At the r²SCAN+rVV10 level, the (016) surface of Cd6ZnSb2Te4 in C2 shows a surface energy of 0.4 J/m².
According to r2SCAN, a WMo$_{2}$Ni$_{3}$Pd$_{3}$(201) slab in Pbcm, no. 57 (no spin) has a surface energy of 2.6 J/m².
At the r2SCAN level, the (10$\bar{1}$1) surface plane of black dioptase (CuSiO$_{3}$) shows a surface energy of 0.7 J/m².
At the r2SCAN level, the (100) surface of Li3Ti3V5Co8Si8 in Pmm2 (no spin) (remark: may be polar) shows a surface energy of 2.5 J/m².
According to r2SCAN, an Al$_{3}$VN$_{4}$(10$\bar{1}$2) slab in P6$_{3}$/mmc, no. 194 has a surface energy of 2.4 J/m².
At the PBEsol level, a Ti$_{5}$Si$_{3}$(0001) slab in P6$_{3}$/mcm, no. 193 shows a surface energy of 2.3 J/m².
At the r2SCAN level, a BaSrPdTiO$_{6}$(100) slab in F$\bar{4}$3m, no. 216 (remark: may be polar) shows a surface energy of 1.2 J/m².
At the r2SCAN level, the (102) surface of SrAgGa6 in P4/mmm shows a surface energy of 0.8 J/m².
According to r2SCAN, a SrBiAlTiO$_{6}$(10$\bar{1}$4) slab in R3, no. 146 has a surface energy of 1.3 J/m².
At the r²SCAN+rVV10 level, a MgAlSbTe(122) slab in Pmn2$_{1}$, no. 31 shows a surface energy of 0.6 J/m².
According to r2SCAN, a CaPd$_{2}$Ga$_{2}$(103) slab in I4/mmm, no. 139 has a surface energy of 1.0 J/m².
According to r2SCAN, a Rh$_{4}$Hf$_{3}$Te$_{4}$(310) slab in P$\bar{4}$3m, no. 215 (remark: may be polar) has a surface energy of 1.3 J/m².
At the r2SCAN level, a W$_{2}$Tc$_{3}$(101) slab in P4$_{2}$/mnm, no. 136 shows a surface energy of 3.2 J/m².
At the r²SCAN+rVV10 level, the (101) surface of MgInGaTe4 in I-4 shows a surface energy of 0.5 J/m².
At the r2SCAN level, the (111) surface of TiAuGa2 in P4/mmm shows a surface energy of 1.3 J/m².
At the r2SCAN level, a Sc$_{2}$Co$_{3}$Ga(20$\bar{2}$3) slab in P6$_{3}$/mmc, no. 194 shows a surface energy of 1.9 J/m².
At the r2SCAN level, a Fe$_{3}$CoAlSi$_{3}$(11$\bar{2}$0) slab in R3, no. 146 shows a surface energy of 2.2 J/m².
According to r2SCAN, the (114) surface of Ni4IrB3 in I4/mcm (no spin) has a surface energy of 1.9 J/m².
According to r2SCAN, a Li$_{3}$Sn$_{7}$Te$_{10}$(111) slab in P4/mmm, no. 123 has a surface energy of 0.2 J/m².
According to r2SCAN, an AgCuAl$_{2}$Te$_{4}$(110) slab in I$\bar{4}$, no. 82 has a surface energy of 0.3 J/m².
At the r2SCAN level, the (11-28) surface of CaO in P63/mmc shows a surface energy of 1.2 J/m². When CaO (Fm-3m) is measured, the mean surface energy is 1.31 J/m² (298 K, surface enthalpy).
According to r²SCAN+rVV10, a trigonal Te(11$\bar{2}$0) slab in P3$_{1}$21, no. 152 has a surface energy of 0.3 J/m².
At the r2SCAN level, a C1b MnCoSb(111) slab shows a surface energy of 1.4 J/m².
According to r2SCAN, the (110) surface of Sr10Ca2Al14O32Te in I-4 (remark: may be polar) has a surface energy of 1.2 J/m².
According to r2SCAN, a La$_{5}$Th$_{3}$Ge$_{6}$(11$\bar{2}$) slab in P1, no. 1 has a surface energy of 1.1 J/m².
According to r2SCAN, a HgAl$_{4}$(010) slab in Cmcm, no. 63 has a surface energy of 0.3 J/m².
At the r2SCAN level, a Na$_{3}$SbO$_{4}$(010) slab in P2/c, no. 13 shows a surface energy of 0.7 J/m².
According to r2SCAN, the (10-10) surface of YThCu6Be4 in P6/mmm has a surface energy of 1.7 J/m².
According to r2SCAN, a TiTa$_{2}$N$_{3}$(10$\bar{1}$0) slab in P6$_{3}$/mmc, no. 194 has a surface energy of 2.3 J/m².
At the r²SCAN+rVV10 level, the (211) surface of Ti3SnO in Pm-3m shows a surface energy of 1.6 J/m².
According to r2SCAN, a Ba$_{3}$Y$_{2}$MoO$_{9}$(001) slab in Immm, no. 71 has a surface energy of 1.1 J/m².
At the r²SCAN+rVV10 level, the (10-15) surface of LiSr4BiTe3 in P-3m1 (another cut) (remark: may be polar) shows a surface energy of 0.6 J/m².